Compound	Symmetry	Theory	Remark	Result	observed
hexagonal Ta5Si3	P63/mcm	DFT-r2SCAN	-	density 12.90 g/cm³; energy above competing phases 122 meV/atom; cohesive energy 7.27 eV/atom; states at Fermi level 0.54 per eV per atom	density 13.06 g/cm³ (hexagonal, theoretical density)
Sc$_{2}$RhAl$_{3}$	Cmcm, orthorhombic	DFT-r2SCAN	-	energy of formation -0.8 eV per atom	-
Cu$_{3}$Si$_{2}$Te$_{2}$O$_{13}$	P$\bar{1}$, triclinic	r2SCAN+D4	-	calculated band gap 1.6 eV	-
Li$_{2}$CdAl$_{2}$Te$_{5}$	P3m1, trigonal	HSEsol	-	energy of formation -0.6 eV per atom	-
Mn$_{2}$NiSb$_{2}$	P$\bar{6}$m2, hexagonal	DFT-r2SCAN	-	largest atomic moment 3.91 μB; magnetisation 0.00 T; size of the spin polarisation at Fermi level 0.0 %; lead of parallel spins over the best other order -24 meV per magnetic atom	-
Ti$_{2}$TaCo$_{6}$Ge$_{3}$	Immm, orthorhombic	DFT-r2SCAN	-	volume 12 Å³ per atom	-
KVF$_{3}$	P$\bar{1}$, triclinic	DFT-PBE	-	density 2.85 g/cm³; energy above competing phases 118 meV/atom; cohesive energy 4.54 eV/atom	-
Na$_{2}$AuSb	Cmcm, orthorhombic	DFT-PBE	-	density 5.73 g/cm³; energy above competing phases -68 meV/atom; cohesive energy 2.44 eV/atom	-
BeCr2S4	Pnma	DFT-HSE06	-	energy of formation -1.1 eV per atom	-
TaNCl	Pmmn, orthorhombic	r2SCAN+rVV10	-	density 7.37 g/cm³; energy above competing phases 70 meV/atom; cohesive energy 6.24 eV/atom; states at Fermi level 0.31 per eV per atom	-
YHf$_{2}$Os$_{3}$	P4/mmm, tetragonal	DFT-r2SCAN	-	energy of formation -0.5 eV per atom	-
Dy$_{2}$Rh$_{3}$Si	R$\bar{3}$m, rhombohedral	DFT-PBE	-	density 10.52 g/cm³; energy above competing phases 3 meV/atom; states at Fermi level 0.53 per eV per atom	-
Ca$_{2}$CoFeO$_{5}$	Pnma, orthorhombic	a study of an altermagnet's splitting in HSE06 (with r2SCAN+U's k-mesh correction)	from a coarse k-mesh	mean altermagnetic splitting in HSE06 0.017 eV	-
Th$_{2}$B$_{2}$C$_{3}$	Pnnm, orthorhombic	DFT-r2SCAN	-	volume 14 Å³ per atom	-
CsNa$_{5}$S$_{3}$	P4/nmm, tetragonal	DFT-r2SCAN	-	volume 25 Å³ per atom	-
MoSi$_{2}$O$_{5}$(AsO$_{4}$)	P2$_{1}$/c, monoclinic	r2SCAN+U	-	volume 13 Å³ per atom	-